Calculated properties

When an O atom (neighbours Ga at 1.87 Å (which has 4 O), In at 2.17 Å (5 O), In at 2.20 Å (5 O), Zn at 2.36 Å (4 O)) in amorphous InGaZnO$_4$ quenched at 3 K/ps (defect-free, melt-quenched sample 3, broadened by 1 eV, energy scale aligned to the experimental peak of ZnO) is calculated with r²SCAN with a full core hole (remark: such values missed their lab check; a learned potential made the glass), the onset of the O K-edge absorption (where the cross-section reaches 0.25 Mb) is 531.99 eV, the centroid of the O K-edge absorption (over 528 to 548 eV) is 538.37 eV, the peak energy of the O K-edge absorption (1st of 3 peaks) is 533.9 eV, the peak energy of the O K-edge absorption (2nd of 3 peaks) is 538.6 eV and the peak energy of the O K-edge absorption (3rd of 3 peaks) is 544.9 eV.